crystal	symmetry	functional	remark	magnetic moment per atom [μB per atom]
rhombohedral Pr4Ni25	R-3m	DFT (r2SCAN)	4f moments left out	0.4
monoclinic La2NdCuAl2O9	P2/c	DFT (r2SCAN)	4f moments left out	0.0
tetragonal KCa15Sb8	P4mm	r2SCAN+rVV10	-	0.0
rhombohedral KYCd2S4	R3m	r2SCAN+rVV10	-	0.0
trigonal Hf9Si8N16	P31m	DFT (r2SCAN)	-	0.0
triclinic La12CuNi5O24	P-1	r2SCAN+U	the magnetic order is undecided	0.0
orthorhombic BaCa6Bi2SiO6	Cmcm	DFT (r2SCAN)	-	0.0
Lu5ScAl6O18	Pmc21	DFT (r2SCAN)	-	0.0